Calculations on AuSbS2 (P-1) with MGGAC yield a calculated VBM–CBM gap of 1.42 eV.